Simulation summary

When trigonal VW3CN3 (space group P3m1) is calculated with DFT (PBEsol), the density of states within about 0.2 eV of the Fermi level is 0.412 states/eV per atom, the shear modulus (Hill average) is 216.6 GPa, the Young's modulus (Hill average) is 547.0 GPa, the elastic constant C11 is 692.2 GPa, the elastic constant C12 is 182.8 GPa and the elastic constant C13 is 234.2 GPa.

When monoclinic hafnium tantalum niobium carbide (Hf2TaNbC4) (space group P2/m) (same cell size and shape as Ti2TaNbC4) is calculated with OFR2, the density of states within about 0.2 eV of the Fermi level is 0.273 states/eV per atom.